amorphous indium gallium oxide with an atomic In:Ga ratio of 1:2, O atom (bonded to 1 In and 2 Ga at 1.83 to 2.12 Å), melt-quench model no. 5, without defects by HSE06 on r2SCAN geometries (remark: such values missed their lab check; a learned potential made the glass) → ¹⁷O C_Q 4.49 MHz
amorphous indium zinc oxide with an atomic In:Zn ratio of 1:1, O atom (bonded to 1 In and 3 Zn; 3.14 Å from the defect) at an O vacancy with one H 2.3 Å away (charge -1; as H on metal; the missing O was bonded to 1 In and 3 Zn; the metals nearest to the vacant site are In at 1.9 Å, Zn at 2.0 Å, Zn at 2.2 Å, Zn at 2.2 Å and In at 3.0 Å) by r²SCAN (remark: such values missed their lab check; a learned potential made the glass; it may ionize in a larger cell; metals trap two of the electrons, and in HSE06 such forms are almost never as stable as charge +1) → ¹⁷O C_Q -1.97 MHz, EFG tensor asymmetry 0.69
amorphous gallium zinc oxide with an atomic Ga:Zn ratio of 1:1, O atom (bonded to 2 Ga and 1 Zn; to 2 Ga and 2 Zn without the defect; 3.43 Å from the defect) at an O vacancy holding two H (charge 0; as two H on metals; the missing O was bonded to 2 Ga and 1 Zn; nearest metals Ga at 1.7 Å, Ga at 2.0 Å, Zn at 2.4 Å, Zn at 3.0 Å and Zn at 3.3 Å) by r²SCAN (remark: such values missed their lab check; a learned potential made the glass) → ¹⁷O C_Q 5.10 MHz, EFG tensor asymmetry 0.52
amorphous indium gallium zinc oxide with an atomic ratio of In:Ga:Zn = 1:3:6, O atom (bonded to 4 Zn; 2.77 Å from the defect) at an O vacancy (charge 0; the missing O was bonded to 1 Ga and 3 Zn; nearest metals Ga at 1.6 Å, Zn at 1.7 Å, Zn at 1.8 Å, Zn at 2.7 Å and Zn at 3.0 Å) by r²SCAN (remark: such values missed their lab check; a learned potential made the glass) → ¹⁷O C_Q -2.91 MHz, EFG tensor asymmetry 0.53
amorphous In-Ga-Zn oxide (In:Ga:Zn = 5:1:3), O atom (bonded to 3 In and 1 Ga at 1.99 to 2.30 Å), defect-free, quenched sample 6 by HSE06 on r2SCAN geometries (remark: such values missed their lab check; a learned potential made the glass) → ¹⁷O C_Q -1.24 MHz
amorphous indium zinc oxide with an atomic In:Zn ratio of 2:1, O atom (bonded to 2 In and 1 Zn; to 2 In and 2 Zn without the defect; 3.03 Å from the defect) at interstitial H (charge -1; as a hydroxyl; nearest metals Zn at 2.4 Å, Zn at 2.7 Å, Zn at 2.7 Å, In at 2.8 Å and In at 2.9 Å) by HSE06 on r2SCAN geometries (remark: such values missed their lab check; a learned potential made the glass; it may ionize in a larger cell; metals trap two of the electrons, and in HSE06 such forms are almost never as stable as charge +1; includes a lasting rearrangement of the glass) → ¹⁷O C_Q 5.44 MHz
amorphous indium gallium oxide with an atomic In:Ga ratio of 1:5, O atom (bonded to 1 In and 2 Ga at 1.86 to 2.09 Å), melt-quench model no. 4, without defects by r²SCAN (remark: such values missed their lab check; a learned potential made the glass) → ¹⁷O C_Q 5.14 MHz, EFG tensor asymmetry 0.08
amorphous indium gallium zinc oxide with an atomic ratio of In:Ga:Zn = 2:1:3, O atom (bonded to 1 In and 3 Zn; 2.64 Å from the defect) at interstitial H (charge -1; as H on metal; nearest metals Ga at 1.6 Å, Zn at 1.9 Å, Zn at 3.1 Å, In at 3.2 Å and In at 3.3 Å) by LAK on r2SCAN geometries (remark: such values missed their lab check; a learned potential made the glass; usually not the lowest form at this charge; includes a lasting rearrangement of the glass) → ¹⁷O C_Q -1.76 MHz
amorphous In-Ga-Zn oxide (In:Ga:Zn = 1:2:1), O atom (bonded to 2 Ga and 1 Zn; 2.69 Å from the defect) at an O vacancy holding one H (charge +1; as H on metal; the missing O was bonded to 1 In and 2 Ga; nearest metals Ga at 1.6 Å, Ga at 2.8 Å, In at 2.8 Å, In at 2.9 Å and Zn at 3.2 Å) by r²SCAN (remark: such values missed their lab check; a learned potential made the glass) → ¹⁷O C_Q 5.35 MHz, EFG tensor asymmetry 0.56
amorphous indium zinc oxide with an atomic In:Zn ratio of 5:1, O atom (bonded to 3 In; 2.92 Å from the defect) at an O vacancy (charge +2; the missing O was bonded to 2 In and 2 Zn; nearest metals Zn at 2.3 Å, In at 2.4 Å, In at 2.4 Å, Zn at 2.7 Å and In at 3.8 Å) by LAK on r2SCAN geometries (remark: such values missed their lab check; a learned potential made the glass; the sign means little, as η is near 1) → ¹⁷O C_Q -4.38 MHz
amorphous InGaZnO4 of low density (5.53 g/cm³), O atom (bonded to 1 In, 1 Ga and 1 Zn; 1.64 Å from the defect) at interstitial H (charge +1; as a hydroxyl; nearest metals Ga at 2.3 Å, Zn at 2.3 Å, Zn at 2.7 Å, Ga at 2.8 Å and In at 3.0 Å) by HSE06 on r2SCAN geometries (remark: such values missed their lab check; a learned potential made the glass) → ¹⁷O C_Q 3.92 MHz
amorphous indium gallium oxide with an atomic In:Ga ratio of 1:1, O atom (bonded to 2 In and 2 Ga at 1.88 to 2.35 Å), melt-quench model no. 6, without defects by HSE06 on r2SCAN geometries (remark: such values missed their lab check; a learned potential made the glass) → ¹⁷O C_Q -2.19 MHz
amorphous indium gallium zinc oxide with an atomic ratio of In:Ga:Zn = 2:3:1, O atom (bonded to 1 In and 2 Ga; 3.82 Å from the defect) at interstitial H (charge -1; as H on metal; nearest metals Ga at 1.9 Å, Ga at 2.0 Å, In at 2.0 Å, Zn at 2.6 Å and In at 3.3 Å) by HSE06 on r2SCAN geometries (remark: such values missed their lab check; a learned potential made the glass; usually not the lowest form at this charge) → ¹⁷O C_Q 4.09 MHz
amorphous indium zinc oxide with an atomic In:Zn ratio of 1:3, O atom (bonded to 2 In and 1 Zn at 1.93 to 2.12 Å), melt-quench model no. 5, without defects by r²SCAN (remark: such values missed their lab check; a learned potential made the glass) → ¹⁷O C_Q 4.67 MHz, EFG tensor asymmetry 0.21
amorphous In-Ga-Zn oxide (In:Ga:Zn = 5:1:6), O atom (bonded to 3 In; 3.77 Å from the defect) at interstitial H (charge +1; as a hydroxyl; nearest metals Ga at 2.4 Å, In at 2.6 Å, Zn at 2.9 Å, In at 3.1 Å and In at 3.2 Å) by r²SCAN (remark: such values missed their lab check; a learned potential made the glass) → ¹⁷O C_Q 5.41 MHz, EFG tensor asymmetry 0.12
amorphous indium gallium zinc oxide with an atomic ratio of In:Ga:Zn = 4:1:1, O atom (bonded to 2 In, 1 Ga and 1 Zn at 1.92 to 2.25 Å), melt-quench model no. 7, without defects by r²SCAN (remark: such values missed their lab check; a learned potential made the glass) → ¹⁷O C_Q -2.37 MHz, EFG tensor asymmetry 0.27
amorphous In-Ga-Zn oxide (In:Ga:Zn = 1:1:2), O atom (bonded to 3 In and 1 Zn; to 3 In without the defect; 3.89 Å from the defect) at interstitial H (charge -1; as a hydroxyl; nearest metals Ga at 2.3 Å, Ga at 2.4 Å, In at 2.8 Å, In at 2.8 Å and Zn at 2.9 Å) by r²SCAN (remark: such values missed their lab check; a learned potential made the glass; it may ionize in a larger cell; metals trap two of the electrons, and in HSE06 such forms are almost never as stable as charge +1; includes a lasting rearrangement of the glass; the sign means little, as η is near 1) → ¹⁷O C_Q -3.28 MHz, EFG tensor asymmetry 0.96
amorphous In-Zn oxide (In:Zn = 1:2), O atom (bonded to 1 In and 3 Zn; 2.58 Å from the defect) at interstitial H (charge -1; as H on metal; nearest metals Zn at 1.7 Å, Zn at 2.0 Å, In at 2.0 Å, In at 2.8 Å and Zn at 3.3 Å) by r²SCAN (remark: such values missed their lab check; a learned potential made the glass; it may ionize in a larger cell; usually not the lowest form at this charge; the sign means little, as η is near 1) → ¹⁷O C_Q -2.87 MHz, EFG tensor asymmetry 0.96
amorphous indium gallium zinc oxide with an atomic ratio of In:Ga:Zn = 1:4:1, O atom (bonded to 3 Ga; 3.61 Å from the defect) at interstitial H (charge +1; as a hydroxyl; nearest metals Ga at 2.4 Å, Ga at 2.4 Å, Ga at 2.7 Å, In at 3.1 Å and Ga at 3.1 Å) by r²SCAN (remark: such values missed their lab check; a learned potential made the glass; the sign means little, as η is near 1) → ¹⁷O C_Q 3.33 MHz, EFG tensor asymmetry 0.96
amorphous In-Ga-Zn oxide (In:Ga:Zn = 10:1:1), O atom (bonded to 3 In and 1 Zn; 3.10 Å from the defect) at an O vacancy (charge +2; the missing O was bonded to 2 In and 1 Zn; nearest metals Zn at 1.9 Å, In at 2.2 Å, In at 2.3 Å, In at 3.2 Å and In at 3.5 Å) by LAK on r2SCAN geometries (remark: such values missed their lab check; a learned potential made the glass) → ¹⁷O C_Q 2.65 MHz
amorphous In-Ga-Zn oxide (In:Ga:Zn = 1:3:2), O atom (bonded to 1 Ga and 2 Zn; 3.98 Å from the defect) at an O vacancy (charge 0; the missing O was bonded to 2 Ga and 1 Zn; nearest metals Ga at 1.5 Å, Ga at 1.6 Å, Zn at 1.9 Å, Ga at 3.5 Å and Zn at 3.5 Å) by LAK on r2SCAN geometries (remark: such values missed their lab check; a learned potential made the glass) → ¹⁷O C_Q -2.93 MHz
amorphous indium zinc oxide with an atomic In:Zn ratio of 1:5, O atom (bonded to 2 In and 2 Zn at 1.91 to 2.28 Å), melt-quench model no. 5, without defects by r²SCAN (remark: such values missed their lab check; a learned potential made the glass) → ¹⁷O C_Q -1.63 MHz, EFG tensor asymmetry 0.73
amorphous indium gallium zinc oxide with an atomic ratio of In:Ga:Zn = 3:1:1, O atom (bonded to 2 In, 1 Ga and 1 Zn; 2.76 Å from the defect) at interstitial H (charge -1; as H on metal; nearest metals Zn at 1.7 Å, In at 1.8 Å, Zn at 2.8 Å, Ga at 3.1 Å and In at 3.2 Å) by r²SCAN (remark: such values missed their lab check; a learned potential made the glass; usually not the lowest form at this charge) → ¹⁷O C_Q 2.51 MHz, EFG tensor asymmetry 0.72
amorphous Ga-Zn oxide (Ga:Zn = 5:1), O atom (bonded to 3 Ga; 2.87 Å from the defect) (the higher in coupling of 2 such) at an O vacancy holding one H (charge +1; as H on metal; the missing O was bonded to 3 Ga and 1 Zn; nearest metals Ga at 1.7 Å, Ga at 2.1 Å, Ga at 2.3 Å, Zn at 2.8 Å and Ga at 3.5 Å) by r²SCAN (remark: such values missed their lab check; a learned potential made the glass) → ¹⁷O C_Q 6.13 MHz, EFG tensor asymmetry 0.29